DFT results

Formula & Symmetry & Theory & Remark & Formation energy [eV per atom] \\
\hline
tetragonal ordered Sr$_{0.25}$Ca$_{0.75}$Ag & P4/mmm & MACE-MPA-0 (machine-learned potential) & - & -0.31 \\
triclinic Al$_4$B$_2$N$_2$As$_3$P & P1 & DFT (r2SCAN) & - & -0.57 \\
tetragonal Ba$_2$Sr$_4$TiO$_8$ & I4/mmm & DFT-PBEsol & - & -2.84 \\
NiPtAl2O8 & Pmmm & DFT (LDA) & doubtful: it includes the strain energy of another functional's geometry & -1.77 \\
tetragonal SrAuAs & I4$_1$md & DFT (LDA) & doubtful: it includes the strain energy of another functional's geometry & -0.90 \\
cubic Fe$_7$InC$_2$ & Fm$\bar{3}$m & DFT (r2SCAN) & - & 0.16 \\
trigonal CaLa$_2$Te$_3$ & P$\bar{3}$m1 & DFT (r2SCAN) & - & -1.85 \\
tetragonal HfTaSe & P4/nmm & r2SCAN+D3(BJ) & - & -0.87 \\
tetragonal ordered CuS$_{0.5}$Te$_{0.5}$ & I$\bar{4}$2d & DFT-PBEsol & - & -0.11 \\
tetragonal Hf$_4$TiMoSi$_4$ & P4/m & PET-OMat-S (machine-learned potential) & - & -0.79 \\
Ag4MoWO8 & F-43m & hybrid DFT (HSE06) & - & -1.24 \\
Cs2Sn2O3 & R-3m & DFT (r2SCAN) & - & -1.56 \\
Ca2Al3Se6 & C2/m & DFT (r2SCAN) & - & -1.27 \\
hexagonal Mg$_3$Y$_3$PdCuGa & P$\bar{6}$ & r2SCAN+SOC & doubtful: it includes the strain energy of another functional's geometry & -0.50 \\
tetragonal NiAu$_4$ & I4/m & AM05 & - & 0.08 \\
tetragonal Mg$_4$Ag$_3$ & I4/mmm & DFT (r2SCAN) & - & -0.19 \\
tetragonal Nb$_5$Al$_3$ & I4/mcm & vdW-DF3-opt2 & doubtful: it includes the strain energy of another functional's geometry & -0.23 \\
orthorhombic RuB & Immm & PET-OMAD-S (machine-learned potential) & - & -0.34 \\
rhombohedral PtPd$_4$Se$_8$ & R$\bar{3}$m & DFT-PBEsol & - & -0.24 \\
SrMgZnAuGa2 & C2/m & BEEF-vdW & doubtful: it includes the strain energy of another functional's geometry & -0.41 \\
monoclinic Sc$_2$FeC$_2$ & C2/m & hybrid DFT (HSE06) & doubtful: it includes the strain energy of another functional's geometry & -0.36 \\
tetragonal Zr$_6$Ru$_2$Li$_3$Zn & I4mm & DFT-PBEsol & - & -0.09 \\
tetragonal Rh$_5$AgIn$_4$ & P4/mmm & DFT-PBEsol & - & -0.30 \\
orthorhombic KInSe & Cmcm & optB88-vdW & doubtful: it includes the strain energy of another functional's geometry & -0.86 \\